HSEsol gives ZnCd5Te6 (space group P31m) a computed band gap of 1.49 eV.